Simulation summary

Q: What does r2SCAN+rVV10 give for the reaction O-AlMe(OiPr)* + O3 → O-Al(OiPr)(OOOMe)* (oxidant's insertion; following O-H* + AlMe2(OiPr) → O-AlMe(OiPr)* + CH4; the grafted Al is bonded to one O and one OH of the surface) on hydroxyl-terminated α-Al2O3(0001), 15.3 bridging OH per nm² (surface supercell of 1.37 nm²) (remark: the saddle covers only a later part of the step; the saddle may be that of another motion)?
A: The R(Al-O) in the transition-state geometry, new bond is 1.81 Å, the R(C-O) in the transition-state geometry, new bond is 2.86 Å, the TS bond length of the Al–C bond that is cleaved is 3.63 Å and the lower-bound estimate of the transition structure's imaginary frequency is 60 1/cm.